{"compound": "TlOCl", "system": "S(Cl) in a sheet, 1 in 8", "method": "r2SCAN+rVV10", "remark": "doubtful", "conduction band minimum below the vacuum level [eV]": 6.71}
{"compound": "K3Na2I5(010)", "space_group": "Immm", "system": "3.4 Å film", "method": "r2SCAN+D3(BJ)-ATM", "conduction band minimum below the vacuum level [eV]": 1.32}
{"compound": "RbTiSe2", "system": "(001) film, about 8 Å thick (on the ordered crystal's own axes)", "method": "SCAN+rVV10", "conduction band minimum below the vacuum level [eV]": 3.88}
{"compound": "Ba4SbBiO(100)", "space_group": "I4mm", "system": "5.2 Å film", "method": "r²SCAN", "conduction band minimum below the vacuum level [eV]": 1.34}
{"compound": "Pb4CdTe5", "system": "film with its surfaces parallel to the (100) planes, about 8 Å thick ({322} on the underlying cubic axes), with S for the outermost Te", "method": "vdW-DF3-opt1", "conduction band minimum below the vacuum level [eV]": 4.25}
{"compound": "InAlS2(010)", "space_group": "Ima2", "system": "9.0 Å film", "method": "mBEEF", "conduction band minimum below the vacuum level [eV]": 3.15}
{"compound": "TaOsSb", "system": "film with its surfaces parallel to the (110) planes, about 13 Å thick (on the ordered crystal's own axes)", "method": "HISS+SOC", "conduction band minimum below the vacuum level [eV]": 4.10}
{"compound": "InGa2AlO6", "space_group": "C2/c", "system": "(010) surface, 9.0 Å film", "method": "r2SCAN+rVV10", "conduction band minimum below the vacuum level [eV]": 5.12}
{"compound": "KHBr2(11-20)", "space_group": "P63/mmc", "system": "12.8 Å film", "method": "optPBE-vdW", "conduction band minimum below the vacuum level [eV]": 2.36}
{"compound": "In3GaTe2Se2", "space_group": "Pm", "system": "sheet, 2 layers", "method": "MVS", "remark": "doubtful", "conduction band minimum below the vacuum level [eV]": 4.19}
{"compound": "ceria (CeO2)", "system": "(110) face, 9.5 Å film", "lab value": "CeO2 (Fm-3m): electron affinity = 4 eV (from conduction band minimum versus vacuum)", "method": "r²SCAN", "conduction band minimum below the vacuum level [eV]": 3.25}
{"compound": "C", "space_group": "Fd-3m", "system": "(111) surface, 10.3 Å film, hydrogen-capped", "method": "HSE", "conduction band minimum below the vacuum level [eV]": 0.64}